First-principles data

Calculations on triclinic Ga₆AlBN₄As₄ (P1, #1) (biaxially strained by +1.5% in the (001) plane) with vdW-DF2 (remark: doubtful: the cells may differ in a second way, such as a distortion that only some of them made, so their differences needn't come from the stated change) yield an energy difference ΔE with respect to the unstrained lattice of 5.609 meV atom⁻¹ and a mean in-plane stress (negative in compression) of 1.704 GPa.
With PBEsol, we obtain for trigonal BaPb₂Te₃ (P-3m1, #164) a lowest Γ-point phonon frequency excluding acoustic modes (imaginary reported as negative) of 41.31 cm^-1.
Calculations on rhombohedral BiVCl₆ (R-3, #148) (uniaxially strained by -2% along [0001]) with HSE06 yield a computed energy band gap of 2.6 eV.
Calculations on CS2 (Cmce) with r2SCAN+D3(BJ) (remark: doubtful) yield a hole conductivity effective mass (directional harmonic mean) of 1.233 m0.